Simulation summary

Formula & System & Theory & Remark & ⁶⁷Zn NMR quadrupolar coupling parameter C_Q [MHz] \\
\hline
In-Zn-O in the amorphous phase (In:Zn at. ratio 1:2) & Zn atom (bonded to 5 O; 3.84 Å from the defect) at an O vacancy (charge 0; the missing O was bonded to 2 In and 2 Zn; nearest metals Zn at 1.7 Å, In at 2.1 Å, In at 2.1 Å, Zn at 2.7 Å and Zn at 3.3 Å) & LAK on r²SCAN geometries & such values missed their lab check; a learned potential made the glass; it may ionize in a larger cell & 25.9 \\